Simulation summary

Calculations on Va_Nb[0] (site 1 of 3) in ordered Ta0.375Nb0.625P in P1 (32-atom supercell, elemental reference states) with r2SCAN meta-GGA yield an energy of formation of 4.78 eV.

With r2SCAN meta-GGA, we obtain for Va_Y[0] in yttrium scandium aluminum nitride (YSc4AlN6) in P3m1 (48-atom supercell, elemental reference states) an energy of formation of 8.48 eV.

With HSE06 hybrid DFT, we obtain for Va_Ta[0] in Ta2PtAl3 intermetallic in R-3m (24-atom supercell, elemental reference states) (remark: doubtful: it includes the strain energy of another functional's geometry) an energy of formation of 3.73 eV.

Calculations on K_i[0] in Na2K2SSe in P4mm (24-atom supercell, elemental reference states) with DFT (PBEsol) yield an energy of formation of 1.86 eV.